Simulation summary

| Formula | Symmetry | System | Functional | Remark | Reduction of the lattice thermal conductivity at 300 K [%] | Added thermal resistivity at 300 K [m K/kW] |
|---|---|---|---|---|---|---|
| zinc-blende GaP | No. 216 | point defect Sn(P), charge state -1, free-carrier scattering neglected, defect concentration 1 × 10²⁰ cm⁻³ | r2SCAN + T-matrix and Boltzmann transport | this method missed its lab check on dopants that give free carriers; the defect's scattering is probably a little low | 62 | 16 |
| 4H-SiC | - | point defect Ga(C), 4H phase, 1×10²⁰ defects/cm³ on C h sites, +1 charge state, spin moment 2 μ_B each, excluding scattering by free carriers, isotropic average | HSE06 (partly with r2SCAN force constants) + T-matrix and Boltzmann transport | the same calculation in r2SCAN missed its lab check on dopants that give free carriers; the defect's scattering is probably a little low; leaves out scattering by the defect's spin or reorientation; from a small supercell, whose images affect the defect strongly | 69 | 4.7 |